| Crystal | Space group | Method | Remark | Result |
|---|---|---|---|---|
| Ti-Nb-Ga compound Ti₂NbGa | P4/mmm, No. 123 | DFT-r2SCAN | - | real relative permittivity (n² − k²) at 633 nm 2.2; Im(ε) at 633 nm 21 |
| KCaCuCl₄ (potassium calcium copper chloride) | P2₁/m, No. 11 | r²SCAN+rVV10 | - | distance between the nearest copper and chlorine atoms 2.25 Å; distance between the nearest calcium and chlorine atoms 2.70 Å; distance between the nearest potassium and chlorine atoms 2.98 Å |
| Ni-Mn-Al compound Ni₂MnAl | I4/mmm, No. 139 | DFT-r2SCAN | - | interband ε_2 averaged over 800–2500 nm 7.4 |
| BaInSb (barium indium antimonide) | Cm, No. 8 | r²SCAN+rVV10 | - | E above hull 61 meV/atom; E_coh 3.41 eV/atom; crystal density 5.94 g/cm^3; SOC-corrected formation energy -0.857 eV/atom |
| Ca-Pt-Al compound CaPt₂Al₄ | Pnma, No. 62 | DFT-r2SCAN | - | calcium electric field gradient (V_zz) 2.17 ×10²¹ V/m²; asymmetry parameter of the electric field gradient at Ca 0.35; magnitude of e²qQ/h at the Ca site 2.14 MHz; highest nuclear quadrupole resonance frequency of calcium 0.454 MHz |
| Ti-Ni-Rh compound Ti₃Ni₂Rh₂ | C2/m, No. 12 | DFT-r2SCAN | metallic, and in good metals electrons carry most of the heat | B/G ratio 3.37; compressional wave velocity 5.74 km s⁻¹; transverse acoustic velocity 2.65 km s⁻¹; average speed of sound 2.98 km s⁻¹; θ_Debye 371 K; minimum lattice thermal conductivity κ_min 1.1 W/m-K |
| Fe₄NiGe₂ (iron nickel germanide) | R3̄m, No. 166 | DFT-r2SCAN | - | shear modulus G 60.6 GPa; elastic modulus 161 GPa; Poisson's ratio ν 0.32; crystal density 8.32 g/cm^3; bulk modulus −V(∂P/∂V) 150 GPa; Ranganathan–Ostoja-Starzewski anisotropy index 0.63 |
| KEuPS₄ | P2₁/m, No. 11 | r²SCAN+rVV10 | - | formation energy -1.36 eV/atom |
| C₆H₄BO₂Cl | C2/c, No. 15 | r²SCAN+rVV10 | - | magnitude of e²qQ/h at the O site 7.96 MHz; highest nuclear quadrupole resonance frequency of oxygen 2.39 MHz; chlorine electric field gradient (V_zz) 21.4 ×10²¹ V/m²; asymmetry parameter of the electric field gradient at Cl 0.26; magnitude of e²qQ/h at the Cl site 42.4 MHz; highest nuclear quadrupole resonance frequency of chlorine 21.4 MHz |
| AgZn4Ga | C2/c | DFT-r2SCAN | - | real relative permittivity (n² − k²) at 633 nm -32; Im(ε) at 633 nm 34 |
| Sc-Ni-Al compound Sc₈Ni₂Al | C2/m, No. 12 | DFT-r2SCAN | - | magnitude of e²qQ/h at the Al site 9.21 MHz; highest nuclear quadrupole resonance frequency of aluminum 2.50 MHz |
| CsTlZrCl₆ (cesium thallium zirconium chloride) | P3̄1c, No. 163 | r²SCAN+rVV10 | - | zirconium electric field gradient (V_zz) 0.176 ×10²¹ V/m²; asymmetry parameter of the electric field gradient at Zr 0.00; magnitude of e²qQ/h at the Zr site 0.749 MHz; highest nuclear quadrupole resonance frequency of zirconium 0.225 MHz; chlorine electric field gradient (V_zz) 5.33 ×10²¹ V/m²; asymmetry parameter of the electric field gradient at Cl 0.34 |